Crystal	System	Method	Remark	Result
hydroxylated monoclinic HfO₂(1̄11), with 2.3 terminal OH, 2.3 bridging OH and 2.3 H₂O per nm²	reaction O-H* + AlCl3 → O-AlCl2* + HCl (first ligand exchange), simulation box cross-sectional area: 1.31 nm2	r²SCAN+rVV10	other bonds change too	outward dipole change Δμ per cell (TS − initial surface) -0.74 e Å; energy of the slab's highest occupied state with respect to vacuum after reaction and desorption of any gaseous byproduct -7.15 eV; energy of the slab's lowest unoccupied state relative to the vacuum level after reaction and removal of any gas-phase product -2.39 eV; outward dipole moment change Δμ per cell after the reaction step, relative to the surface before it, excluding any gas-phase product -0.47 e Å
(110) surface of silicon with every outermost atom terminated by a single hydrogen atom	etch step (*Si)(*SiH)2SiH + I(g) → (*Si)(*SiH)2Si• + HI(g) (I• taking H), simulation box with 1.25 nm² in-plane area	r²SCAN+rVV10	-	change in outward dipole moment per cell after the reaction step and removal of any gaseous product, relative to the surface before the step -0.01 e Å
(110) surface of germanium with every outermost atom terminated by a single hydrogen atom	etch step (*Ge)(*GeH)Ge(OH)2 + H2O(g) + H2O(g) → (*GeH)Ge(OH)3 + *GeH + H2O(g) (H2O breaking the Ge-Ge back bond, with a second H2O as the proton's relay; once the site has reacted with 1 H2O), simulation box with 1.36 nm² in-plane area	r²SCAN+rVV10	-	change in outward dipole moment per cell after the reaction step and removal of any gaseous product, relative to the surface before the step -0.11 e Å